Calculations on C3 P4 Sc8 (R3̄m, #166) with DFT-r2SCAN (remark: the magnetic order is undecided) yield a highest magnetic moment on any atom of 0.04 μ_B, a volume magnetization μ0M of 0.05 T and a magnitude of the spin polarization at the Fermi level of 3 %.
With r2SCAN+rVV10, we obtain for the Sc-Tc-Co compound Sc₂TcCo (Fm3̄m, #225) a highest magnetic moment on any atom of 1.33 μ_B, a volume magnetization μ0M of 0.00 T, a magnitude of the spin polarization at the Fermi level of 0.00 % and an energy of the lowest non-ferromagnetic order relative to the ferromagnetic state of -161 meV per magnetic atom.
With DFT-r2SCAN, we obtain for Bi₃Rh₃O₁₁ (bismuth rhodium oxide) (Pmn2₁, #31) a highest magnetic moment on any atom of 0.50 μ_B and a magnitude of the spin polarization at the Fermi level of 0.00 %.
Calculations on CuPtO₂ (copper platinum oxide) (I4̄m2, #119) with r2SCAN+U yield a highest magnetic moment on any atom of 0.65 μ_B, a volume magnetization μ0M of 0.00 T and an energy of the lowest non-ferromagnetic order relative to the ferromagnetic state of -18 meV per magnetic atom.